r2SCAN+rVV10 run on β-Si3N4(0001) with NH2 and NH coverages of 6.0 and 6.0 nm⁻², gain peak (mostly the scissor of NH2 bonded to Si) in the infrared difference spectrum (after less before, reacting groups only, field normal to the surface, 20 cm-1 line width) of the step N-H* + HfI4 → N-HfI3* + HI, 1.5 nm² supercell (remark: not checked against measurements; the product may have lower forms) finished: increase in infrared intensity per cell (equivalent single line of the same height) = 28 km/mol
r2SCAN+rVV10 run on hydroxylated (101) face of α-cristobalite SiO2 with 4.9 OH nm⁻² present as single silanols, gain peak (mostly the O-H stretch of hydrogen-bonded OH bonded to Si; the higher in wavenumber of 2 such) in the infrared difference spectrum (after less before, reacting groups only, field normal to the surface, 20 cm-1 line width) of the step O-SiMe3* + Sn(NMe2)4 → O-Sn(NMe2)3* + SiMe3(NMe2) (earlier: SiMe3(NMe2) binds at O-H and loses NMe2 as HNMe2), 1.6 nm² supercell (remark: not checked against measurements; the product may have lower forms) finished: increase in infrared intensity per cell (equivalent single line of the same height) = 280 km/mol
r2SCAN+rVV10 run on bare (111)-oriented Rh, gain peak (mostly the umbrella of CH3 bonded to Si) in the infrared difference spectrum (after less before, reacting groups only, field normal to the surface, 20 cm-1 line width) of the step SiMe3(NMe2) → SiMe3* + NMe2*, 1.0 nm² supercell (remark: not checked against measurements; the product may have lower forms) finished: increase in infrared intensity per cell (equivalent single line of the same height) = 2.9 km/mol
r2SCAN+rVV10 run on amorphous InGaZnO4 slab bearing 6.9 OH per square nanometer of surface, gain peak (mostly the O-H stretch of weakly hydrogen-bonded OH bonded to Ga and In) in the infrared difference spectrum (after less before, reacting groups only, field normal to the surface, 20 cm-1 line width) of the step O-H* + Si(OEt)4 → O-Si(OEt)3* + EtOH, 1.2 nm² supercell (remark: not checked against measurements; one small patch, and a learned potential made the glass; the product may have lower forms) finished: increase in infrared intensity per cell (equivalent single line of the same height) = 24 km/mol
r2SCAN+rVV10 run on otherwise H-covered Si(110), gain peak (mostly the symmetric Sn-H stretch of SnH3 bonded to Si) in the infrared difference spectrum (after less before, reacting groups only, field normal to the surface, 20 cm-1 line width) of the step SnH4(g) → SnH3* + H* (at two bonded surface atoms (bare Si and bare Si)), 1.3 nm² cell (remark: not checked against measurements; the product may have lower forms) finished: increase in infrared intensity per cell (equivalent single line of the same height) = 61 km/mol
r2SCAN+rVV10 run on bare Al(111), gain peak (mostly the antisymmetric C-H stretch of CH3 bonded to C; the higher in wavenumber of 2 such) in the infrared difference spectrum (after less before, reacting groups only, field normal to the surface, 20 cm-1 line width) of the step Ru(dmbd)(CO)3 → Ru(dmbd)(CO)2* + CO* (dmbd = 2,3-dimethylbutadiene), 1.1 nm² cell (remark: not checked against measurements; the product may have lower forms) finished: increase in infrared intensity per cell (equivalent single line of the same height) = 2.0 km/mol
r2SCAN+rVV10 run on bare (110)-oriented Mo, gain peak (mostly the C-O stretch of O bonded to C and two Mo; the highest in wavenumber of 3 such) in the infrared difference spectrum (after less before, reacting groups only, field normal to the surface, 20 cm-1 line width) of the step Ru(dmbd)(CO)3 → Ru(dmbd)(CO)2* + CO* (dmbd = 2,3-dimethylbutadiene), 1.1 nm² supercell (remark: not checked against measurements; the product may have lower forms) finished: increase in infrared intensity per cell (equivalent single line of the same height) = 13 km/mol
r2SCAN+rVV10 run on α-Al2O3(0001) (hydroxylated, bridging OH: 15.3 nm⁻²), gain peak (mostly the bend of CH bonded to two C and Ru) in the infrared difference spectrum (after less before, reacting groups only, field normal to the surface, 20 cm-1 line width) of the step Ru(chd)(CO)3 → Ru(chd)(CO)2* + CO (chd = 1,3-cyclohexadiene), 1.4 nm² supercell (remark: not checked against measurements; the product may have lower forms) finished: increase in infrared intensity per cell (equivalent single line of the same height) = 1.7 km/mol
r2SCAN+rVV10 run on Ru(0001), with a quarter layer of O in hcp hollows (2×2), gain peak (mostly the rock of CH3 bonded to N) in the infrared difference spectrum (after less before, reacting groups only, field normal to the surface, 20 cm-1 line width) of the step SiMe3(NMe2) → SiMe3* + NMe2*, 1.0 nm² cell (remark: not checked against measurements; the product may have lower forms) finished: increase in infrared intensity per cell (equivalent single line of the same height) = 1.1 km/mol
r2SCAN+rVV10 run on bare Cu(111), gain peak (mostly the C-H stretch of CH bonded to two C and Ru) in the infrared difference spectrum (after less before, reacting groups only, field normal to the surface, 20 cm-1 line width) of the step RuCp2 → Ru(C5H5)* + C5H5*, 0.9 nm² cell (remark: not checked against measurements; the product may have lower forms) finished: increase in infrared intensity per cell (equivalent single line of the same height) = 1.5 km/mol
r2SCAN+rVV10 run on Ge(100)-2×1 saturated with one OH and one H per dimer (OH groups aligned on one side of the row), gain peak (mostly the O-H stretch of OH bonded to Ge) in the infrared difference spectrum (after less before, reacting groups only, field normal to the surface, 20 cm-1 line width) of the step O-H* + SiMe3(NMe2) → O-SiMe3* + HNMe2, 1.3 nm² supercell (remark: not checked against measurements; the product may have lower forms) finished: increase in infrared intensity per cell (equivalent single line of the same height) = 12 km/mol